DFT results

We ran r²SCAN on an O atom (bonded to 3 In; to 4 In without the defect; 1.74 Å from the defect) at an O vacancy (charge +2; the missing O was bonded to 3 In; nearest metals In at 2.2 Å, In at 2.2 Å, In at 2.7 Å, In at 3.4 Å and In at 3.6 Å) in amorphous multicomponent oxide with In, Ga and Zn cations in a mole ratio of 3:1:1 (remark: not checked against measurements; a learned potential made the glass; includes a lasting rearrangement of the glass; without the cell's charged background, about 0.2 eV higher per unit of positive charge; with the core hole its sign may differ) and found that its initial-state contribution to the O 1s binding energy shift from the average over O atoms in the defect-free film is 0.02 eV and its initial-state oxygen 1s core-electron binding energy minus that of the same atom without the defect is 0.28 eV.
We ran ωB97M-V//ωB97X-D3(BJ) on removal of one neutral fluorine atom from SiFClI⁺ in vacuum to leave SiClI⁺ (remark: not checked against measurements) and found that its E$_{diss}$ at 0 K is 5.92 eV.
We ran scalar-relativistic r2SCAN on the isolated neutral Ca–Sr diatomic system (lowest-lying state found, central collision (b = 0), energy in the centre-of-mass frame) (remark: not checked against measurements) and found that its classical turning point at 1 eV is 2.771 angstrom, its classical turning point at 3 eV is 2.207 angstrom, its classical turning point at 10 eV is 1.780 angstrom, its classical turning point at 30 eV is 1.437 angstrom, its classical turning point at 100 eV is 1.091 angstrom and its classical turning point at 300 eV is 0.817 angstrom.
We ran r2SCAN+rVV10 on an inhibitor layer of (dimethylamino)trimethylsilane (bound by SiMe3(NMe2) + H* → SiC3H9* + C2H7N) on Ge(100)-(2×1), with one H on each dimer atom (1.28 nm² cell) (remark: this method missed its lab check on layers' densities and losses; this layer may not form) and found that its differential adsorption reaction energy per molecule, 0 → 0.8 molecules/nm² (negative = exothermic) is -0.10 eV, its differential adsorption reaction energy per molecule, 0.8 → 1.6 molecules/nm² (negative = exothermic) is -0.13 eV and its differential adsorption reaction energy per molecule, 1.6 → 2.3 molecules/nm² (negative = exothermic) is 0.16 eV.
When GaN(0001) with three Cl for every four top Ga atoms and adsorbed NH$_3$ (0.95 intact molecules per nm²) is calculated with RPBE-D3//r2SCAN+rVV10 (remark: not checked against measurements; distant slab atoms move, so it may depend on the cell's size; the slab has an unscreened polarization field; at best metastable, as a reacted form is lower in r2SCAN+rVV10), the adsorbate binding energy E$_b$ (more negative = stronger binding) is -1.13 eV.
We ran ωB97M-V//r2SCAN+rVV10 on EtCOOH adsorbed on bare α-MoO3(010) (0.77 intact molecules per nm²) and found that its adsorbate binding energy E$_b$ (more negative = stronger binding) is -0.54 eV.
We ran r2SCAN+rVV10 on a wurtzite Al$_{0.67}$Sc$_{0.33}$N(0001) film sandwiched between Ir-terminated IrAl(001) electrodes under short-circuit conditions (8 cation planes thick, ordered alloy with zigzag chains of the rarer cation, CsCl-type IrAl strained to fit the film, abrupt single-domain model, at the interface that the polarization points toward) (remark: not checked against measurements; the electrode is strained by up to 5.7%) and found that its number of contacts per unit area between film N and electrode Ir atoms is 4.8 per nm², its d$_{min}$(N_film–Ir_electrode) is 2.37 angstrom, its average contact length d$_{avg}$ from nitrogen in the film to iridium in the electrode is 2.40 angstrom, its number of contacts per unit area between film Al and electrode Ir atoms is 21.7 per nm², its d$_{min}$(Al_film–Ir_electrode) is 2.50 angstrom and its average contact length d$_{avg}$ from aluminum in the film to iridium in the electrode is 2.71 angstrom.
We ran B2GP-PLYP-D3(BJ)//ωB97X-D3(BJ) on gaseous CoOI2 (name: diiodooxocobalt) (remark: not checked against measurements; a ground state's spin is unsure; not a one-electron transition, so may not be a spectrum's first strong band; probably a little low, as the bonds to iodine come out too short) and found that its vertical EA is 3.43 eV.
When an oxygen divacancy in HfSiO$_4$ (I4$_1$/amd) (charge +1, spin 1/2, about C2v symmetry, nucleus: O with 1 Si at 1.66 Å and 2 Hf at 2.13 to 2.28 Å, 1.66 Å from the atom with the most spin, mean of 2 alike) is calculated with r2SCAN on HSE06 geometries (remark: in a test radical the isotropic part was over 25% off the all-electron value), the isotropic part of the ¹⁷O hyperfine tensor is -6.12 MHz and the oxygen-17 anisotropic hyperfine constant b, defined by A∥ = a + 2b is -5.35 MHz.
We ran r2SCAN on r2SCAN+rVV10 geometries on a surface Ru atom (bonded to 6 Al and 4 Ru, and to C and Ga of the adsorbate; 0.2 Å above the adsorbate-free surface's top heavy atom) beside reacted GaMe3 (split into CH3Ga (on Ru), CH3 (on Ru) and CH3 (on Al and Ru)) on pristine RuAl (110) facet (surface concentration Γ = 1.00 nm⁻²) (remark: other products may be lower) and found that its Bader charge on Ru in the ground state is -1.49 e and its Bader charge on Ru in the core-hole state, including the charge of the hole is -1.40 e.
When the product complex of the gas-phase reaction Hf(N(CH3)2)3Cp + HOSiH2OSiH2OH → Hf(OSiH2OSiH2OH)(N(CH3)2)2Cp + HN(CH3)2 (singlet; second reactant: a molecular model of a pair of neighbouring silanols; surface modeled: silica) is calculated with ωB97X-D3(BJ), the H-N bond distance (bond that forms during the reaction) is 1.02 angstrom and the bond order (Mayer) of the H–N bond formed on going from reactants to products is 0.95.
We ran r2SCAN+rVV10 on a 5-layer stack of WSe2 in AbA BcB CbC AcA CbC stacking (atomic planes listed from the bottom, A/B/C for anions and a/b/c for cations) and found that its vertical distance between the adjacent surface atomic planes of layers 1 and 2, counted from the bottom is 3.279 angstrom, its vertical distance between the adjacent surface atomic planes of layers 2 and 3, counted from the bottom is 3.258 angstrom, its vertical distance between the adjacent surface atomic planes of layers 3 and 4, counted from the bottom is 3.273 angstrom and its vertical distance between the adjacent surface atomic planes of layers 4 and 5, counted from the bottom is 3.281 angstrom.